crystal; space group; system; method; result
ThYGdO₂NH₃; Imm2, #44; temperature: 300; Boltzmann equation in PET-OMat, on a structure that the potential relaxed and DFT didn't; "mean lattice thermal conductivity κL at 300 K (BTE, machine learning potential) 13.70 W/m·K; κL along the highest-κL direction (BTE, MLIP, 300 K) 16.82 W/m·K; lattice contribution to the thermal conductivity at 300 K, minimized over direction (Boltzmann equation, ML interatomic potential) 9.96 W/m·K; ratio of largest to smallest principal lattice thermal conductivity at 300 K from the phonon Boltzmann equation with a machine-learnt potential 1.69; mean lattice contribution to the thermal conductivity at 300 K with all elements monoisotopic (Boltzmann equation, machine-learnt potential) 13.80 W/m·K; average phonon broadening relative to mode frequency at 300 K from the BTE with a machine-learning force field 1.62 %"
Au₃Lu₃Sb₄; I-43d, #220; -; HSE06; calculated smallest direct gap 1.20 eV
SnGa₂ZnP₄; Pc, #7; -; r2SCAN+rVV10; "lattice thermal conductivity along the a axis at 300 K from the Boltzmann transport equation with r2SCAN 50.86 W/m·K; b-axis lattice thermal conductivity at 300 K from the Boltzmann transport equation with r2SCAN 46.08 W/m·K; phonon thermal conductivity along the c axis at 300 K from r2SCAN Boltzmann transport calculations 46.67 W/m·K; thermal-conductivity-weighted median phonon mean free path at 300 K from r2SCAN BTE calculations 631.0 nm; average lattice thermal conductivity κL at 300 K without isotope scattering (Boltzmann transport equation, r2SCAN) 53.58 W/m·K; four-phonon scattering rate of heat-carrying phonons normalized to their total rate at 300 K (Boltzmann equation, r2SCAN functional) 14.8 %"
NbScB₄; Immm, #71; spin-orbit: if heavy; phonons alone in r2SCAN, at 300 K; "resistivity due to electron-phonon scattering at 300 K 7.97 micro-ohm cm; conduction-electron mean free path at 300 K calculated with r2SCAN plus any correction for spin-orbit interaction 27.5 nm"